First-principles data

Q: What does r²SCAN+rVV10 give for K2Sc2SnS6 [C2/m] (300 K)?
A: The lattice thermal conductivity is 2.6 W/mK, the κ_lat without phonon-isotope scattering is 2.6 W/mK, the lattice thermal conductivity including grain-boundary scattering (100 nm grains) is 1.9 W/mK, the lattice thermal diffusivity is 1.7 mm²/s, the volumetric heat capacity at constant volume is 1.54 MJ/(m³ K) and the heat-capacity-weighted anharmonic phonon linewidth as a percentage of frequency is 2.2.

Q: What does DFT-r2SCAN give for BaGe2O5 [Cmce] (300 K)?
A: The ω at 50% κph accumulation (100 nm grains) is 77 1/cm and the ω at 90% κph accumulation (100 nm grains) is 312 1/cm.

Task: estimate the r²SCAN+U result for Ba3Fe2O6 [I4/mmm] (at 600 K).
Answer: a-axis lattice thermal conductivity 3.0 W/mK, b-axis lattice thermal conductivity 3.0 W/mK and κ_lat (c axis) 2.1 W/mK

Q: What does DFT-r2SCAN give for La2Cu(SeO3)4 [P21/c]?
A: The distance between the nearest selenium and oxygen atoms is 1.68 angstrom, the distance between the nearest copper and oxygen atoms is 1.91 angstrom and the distance between the nearest lanthanum and oxygen atoms is 2.49 angstrom.

Q: What does DFT-HSE06 give for TlSbF6 [R-3m]?
A: The electronic dielectric constant is 2.30, the refractive index n is 1.52, the birefringence Δn is 0.020, the below-bandgap Fresnel reflectance is 0.042 and the αe is 9.68 Å³ per formula unit.

Q: What does DFT-r2SCAN give for orthorhombic MnCoSi [Pnma] (remark: without LO-TO splitting)?
A: The highest Γ-point phonon frequency is 440 1/cm.

Q: What does DFT-r2SCAN give for SrNiSn3 [I4mm]?
A: The ħω_p,a is 4.5 eV and the c-axis plasma frequency is 3.8 eV.

Q: What does HSE06 + SOC give for holes in SrYO(BO3) [Pnma]?
A: The thermopower S with 1e+18 carriers/cm³ at 900 K is 817 μV/K, the thermopower S with 1e+19 carriers/cm³ at 900 K is 618 μV/K, the thermopower S with 1e+20 carriers/cm³ at 900 K is 420 μV/K and the thermopower S with 1e+21 carriers/cm³ at 900 K is 224 μV/K.

Task: estimate the DFT-r2SCAN result for Ti3Pt4Bi2Sb2 [I-42m] (300 K).
Answer: single-grain lattice thermal conductivity κl (a axis, 100 nm grain) 4.4 W/mK, intragrain lattice thermal conductivity along b for a grain size of 100 nm 4.4 W/mK and κL ∥ c (within one 100 nm grain) 3.7 W/mK

Q: What does DFT-HSE06 give for BaPr2NiO5 [Immm]?
A: The electronic dielectric constant is 4.25, the refractive index n is 2.06, the birefringence Δn is 0.047, the below-bandgap Fresnel reflectance is 0.120 and the αe is 16.9 Å³ per formula unit.

Task: estimate the DFT-r2SCAN result for Y2Cu2O5 [Pnma].
Answer: vibrational contribution to the free energy at 50 K 59 meV/atom, vibrational contribution to the free energy at 100 K 57 meV/atom, vibrational contribution to the free energy at 200 K 47 meV/atom, vibrational contribution to the free energy at 298 K 29 meV/atom, vibrational contribution to the free energy at 600 K -65 meV/atom and vibrational contribution to the free energy at 1000 K -245 meV/atom

Task: estimate the r²SCAN + SOC result for p-type transport in RbZn4P3 [P4/mmm] (remark: The undoped crystal's own electrons and holes change the coefficient by 10 μV/K or more up to 10¹⁹ per cm³ at 600 K and up to 10²⁰ at 900 K, and the second set's often at heavier doping and lower temperature too. Those values, of which some even have their sign reversed, hang on the gap, and on giving electrons and holes the same relaxation time. r2SCAN usually makes a gap too narrow. HSE06 gives these bands a gap of 0.96 eV).
Answer: thermopower S with 1e+18 carriers/cm³ at 600 K 29 μV/K, thermopower S with 1e+19 carriers/cm³ at 600 K 450 μV/K, thermopower S with 1e+20 carriers/cm³ at 600 K 283 μV/K and thermopower S with 1e+21 carriers/cm³ at 600 K 104 μV/K

Q: What does r²SCAN + SOC give for HoAgSn [P63mc] (remark: The undoped crystal's own electrons and holes change the coefficient by 10 μV/K or more up to 10²⁰ per cm³ at 300 K, up to 10²⁰ at 600 K and up to 10²¹ at 900 K, and the second set's often at heavier doping and lower temperature too. Those values, of which some even have their sign reversed, hang on the overlap, and on giving electrons and holes the same relaxation time. r2SCAN can close a real gap. In the DFT code and without spin-orbit coupling, HSE06 gives these bands no gap)?
A: The intrinsic a-axis thermopower at 300 K is -13 μV/K, the intrinsic a-axis thermopower at 600 K is -24 μV/K, the intrinsic a-axis thermopower at 900 K is -30 μV/K, the undoped thermopower at 300 K with ∇T along c is -17 μV/K, the undoped thermopower at 600 K with ∇T along c is -30 μV/K and the undoped thermopower at 900 K with ∇T along c is -34 μV/K.

Task: estimate the r²SCAN+rVV10 and r²SCAN result for SrTeSe2 [Pm] (remark: signs depend on the cell's orientation).
Answer: piezoelectric stress coefficient e31 0.41 C/m², piezoelectric stress coefficient e32 1.15 C/m², piezoelectric stress coefficient e33 0.56 C/m² and piezoelectric stress coefficient e35 -0.58 C/m²

Task: estimate the r²SCAN+rVV10 result for BaRuCl6 [C2/c].
Answer: constant-volume specific heat capacity at 298 K 0.412 kJ/(kg K)

Task: estimate the DFT-HSE06 result for C10H10O6 [P-1].
Answer: electronic dielectric constant 2.67, refractive index n 1.63, birefringence Δn 0.332, below-bandgap Fresnel reflectance 0.058 and αe 19.1 Å³ per formula unit